Formula	Space group	Functional	Remark	Energy of formation [eV per atom]
BiAsSe3	R3m	LDA	-	-0.2
AlIn$_{3}$P$_{2}$Sb$_{2}$	P3m1, No. 156	r²SCAN	-	-0.3
Cu$_{2}$PbZr	P6$_{3}$/mmc, No. 194	MACE-MPA-0 (machine-learned potential)	-	0.0
AuBa$_{2}$N	R3m, No. 160	MACE-MPA-0 (machine-learned potential)	-	-0.5
Zr3NbMg2C2	P-6m2	HSE06	doubtful: it includes the strain energy of another functional's geometry	-0.5
Hg3S2Se	P-4m2	SCAN	doubtful: it includes the strain energy of another functional's geometry	-0.2
Hf4Ru5Zn	P4/mmm	r2SCAN+SOC	-	-0.7
Co$_{2}$Ga$_{2}$Y	I4/mmm, No. 139	PBEsol	-	-0.4